Calculated properties

Calculations on the fcc Cu Σ19(331)[1-10] STGB containing a solute Ru atom (one solute atom per 1.11 nm²) with PBEsol (remark: the same calculation in r2SCAN missed its lab check) yield an E_seg,min (from a bulk Cu substitutional site, negative if bound) of -0.12 eV.

Calculations on interstitial As in zinc-blende GaAs (F-43m) (net spin 0 μB at charge +1 and 1 μB at charge 0, in a metastable form at charge 0) with DD-r2SCAN (remark: one vibration describes it poorly; from an extrapolated curve; such values missed their lab check) yield a Huang–Rhys factor for lattice relaxation after the charge-state change +1 → 0, evaluated in charge state 0 of 43.

With HISS + one-dimensional multiphonon theory with HSE06 coupling, we obtain for a chromium substitutional on magnesium in MgO (No. 225) (net spin 2 μB at charge +2 and 3 μB at charge +1) (remark: the carrier changes its orbital on the way; from an extrapolated curve; other routes probably dominate; such values missed their lab check badly, and real capture can be far faster) a direct MPE hole capture cross section at 300 K (initial charge +1) of 4.3e-23 cm².

Calculations on a shorted capacitor of tetragonal (P42/nmc) Hf0.5Zr0.5O2 (100) between Ta-ended TaN(111) electrodes (8 cation planes thick, ordered alloy, clamped to the polar phase's lattice, pseudocubic indices, fourfold axis in the plane along the polar phase's long axis, rock-salt TaN strained to fit the film, abrupt single-domain model, at the wider of its two interfaces) with r2SCAN+rVV10 (remark: not checked against measurements; some inner layers became distorted; an electrode reconstructed) yield an interplanar distance from the film's interfacial cation layer to the nearest electrode plane of 2.72 Å, a rumpling of the electrode's first atomic plane of 0.34 Å, a Bader charge per unit area of the electrode half nearer the interface of 4.23 e/nm², an average net charge on the film's outermost oxygen atoms from Bader analysis of -1.36 e and a max. height of film O above the film's terminating cation layer of 1.55 Å.

With HSE06 on r2SCAN geometries, we obtain for hexagonal GaN (P63mc) with Pb substituting for 2.78% of the Ga atoms (1.2×10²¹ cm⁻³) (regularly spaced neutral dopants, constrained to the pristine r2SCAN cell, no SO coupling) (remark: not checked against measurements; one dopant per cell can't show mixed charge states) a host-band free-carrier density normalised to the dopant density of 0.00.

With rev-vdW-DF2, we obtain for SiH3SiH2 on CoSi2(111) with Si termination and an Cl precoverage of 9.0 per nm² (1.12 nm² cell) (remark: this method missed its lab check on clean surfaces; the layer rearranges into a higher form than its reference, and a lower one may exist; an adsorbed state may be short-lived; a bond is so stretched that an adsorbate may be little more than its pieces; may include a further rebuilding of the surface; the clean surface was searched harder than the layer) a change in adsorption energy relative to the clean surface (positive = weaker binding) of 1.95 eV.

With HSE06, we obtain for a carbon substitutional on selenium in ordered ZnSe0.25S0.75 (No. 215) (an ordered alloy) an emission bandwidth at 300 K for hole capture by a center of charge -2 of 0.43 eV.

Calculations on the gas-phase protolysis GaH(C2H5)2 + H2 → GaH2(C2H5) + C2H6 with ωB97M-V//ωB97X-D3(BJ) yield a heat of reaction ΔH at 298 K of -31.1 kJ mol⁻¹, a ΔG_rxn (100 °C, 1 bar) of -42.3 kJ mol⁻¹, a ΔG_rxn (200 °C, 1 bar) of -45.4 kJ mol⁻¹, a ΔG_rxn (300 °C, 1 bar) of -48.3 kJ mol⁻¹ and a ΔG_rxn (400 °C, 1 bar) of -51.0 kJ mol⁻¹.